Simulation summary

Crystal, Case, Theory, Remark, a_iso(²⁷Al) [MHz], ²⁷Al dipolar hyperfine coupling b (A_∥ = a_iso + 2b) [MHz]
sapphire (aluminum oxide), "lanthanum at the aluminum position, charge +1, spin 1/2, about C1 symmetry, nucleus: Al with 6 O at 1.78 to 2.22 Å, 2.22 Å from the atom with the most spin", DD-PBE0 on HSE06 geometries, the isotropic part lacks core polarization, -23.2, 0.42
AlN (aluminum nitride), "hydrogen interstitial, charge 0, spin 1/2, about C3v symmetry, nucleus: Al with 4 N at 1.89 to 1.90 Å, 2.45 Å from the atom with the most spin, mean of 3 alike", DD-PBE0 on HSE06 geometries, this charge is never the stable one; the isotropic part lacks core polarization, 4.56, 1.03